crystal	system	theory	remark	result
monoclinic hafnium dioxide	Y_Hf-Ti_Hf, in its lowest form at each charge	DFT-r2SCAN	the pair may not be bound; not checked against measurements	relaxation volume (charge -2, Fermi level at the valence band top) 7.5 Å³; relaxation volume (charge -2, Fermi level at the conduction band bottom) 5.8 Å³
sapphire (aluminium oxide)	Y_Al-Hf_Al, in its lowest form at each charge	DFT-r2SCAN	not checked against measurements	relaxation volume (charge +1, Fermi level at the valence band top) 23.1 Å³; relaxation volume (charge +1, Fermi level at the conduction band bottom) 31.1 Å³; slope of the formation energy with tensile biaxial strain in the (001) plane (charge +1, Fermi level at the valence band top) -646 meV/%; slope of the formation energy with tensile strain under uniaxial stress along [100] (charge +1, Fermi level at the valence band top) -228 meV/%